Computed values

We ran r2SCAN+rVV10 on Rb(HNO$_3$)$_3$(NO$_3$) (P6$_3$) and found that its calculated band-gap energy is 3.94 eV.

We ran r2SCAN meta-GGA on Ta$_3$Ni$_5$Sb$_5$ (C2) and found that its D$_{calc}$ is 9.46 g/cm3, its E$_{hull}$ (compound itself excluded from the hull) is -60 meV atom⁻¹ and its cohesive energy is 4.92 eV/atom.

When Zn$_{20}$W$_6$ON$_{24}$Te (P3) is calculated with r2SCAN meta-GGA, the D$_{calc}$ is 7.34 g/cm3, the E$_{hull}$ (compound itself excluded from the hull) is 45 meV atom⁻¹ and the cohesive energy is 4.22 eV/atom.

We ran r2SCAN meta-GGA on Al3Mo8N16 (P63/mmc) and found that its net magnetic moment μ is 0.00 μB per atom.

We ran r2SCAN+U on LiCo$_{34}$BO$_{36}$ (Pm) and found that its bulk modulus B$_0$ is 141 GPa.

When ScAl (I-4m2) is calculated with DFT (PBEsol) (remark: the magnetic order is undecided), the highest magnetic moment on any atom is 0.34 μB, the saturation magnetisation μ_0M_s is 0.00 T, the magnitude of the spin polarisation P at the Fermi energy is 0.00 % and the energy by which FM order is favored over the best competing order is -2 meV per magnetic atom.

We ran r2SCAN meta-GGA on KLiSi$_{10}$O$_{21}$ (P2/c) and found that its enthalpy of formation is -2.92 eV/atom.

We ran HSE06 hybrid DFT on Sr$_{10}$PbBi$_4$HfO$_{24}$ (P$\bar{1}$) and found that its calculated band-gap energy is 2.35 eV.